Calculations on MnFeSc2O6 in No. 14 with r²SCAN yield an E_form of -2.82 eV/atom.

With r2SCAN+rVV10, we obtain for LaAuSeS in No. 57 an E_form of -1.55 eV/atom.

With r²SCAN, we obtain for LiCr2F6 in P42nm an E_form of -2.99 eV/atom.

With r2SCAN+rVV10, we obtain for K4CuO2I2 in No. 69 an E_form of -1.39 eV/atom.

Calculations on LaTm3S6 in No. 11 with r²SCAN yield an E_form of -2.46 eV/atom.

With r2SCAN+U, we obtain for Ca2Ni3F12 in No. 148 an E_form of -2.77 eV/atom.

With r²SCAN, we obtain for KCd4Pb in No. 63 an E_form of -0.11 eV/atom.

Calculations on K3CrMn2P3 in No. 12 with r²SCAN yield an E_form of -0.60 eV/atom.

With GGA-PBE, we obtain for Na4H(OH)3 in Pm an E_form of -1.09 eV/atom.

Calculations on Sr2CoFeO6 in No. 139 with r²SCAN yield an E_form of -2.12 eV/atom.

With r²SCAN, we obtain for LiGeBO4 in No. 24 an E_form of -2.14 eV/atom.

With r²SCAN, we obtain for GdWO4Cl in No. 12 an E_form of -2.81 eV/atom.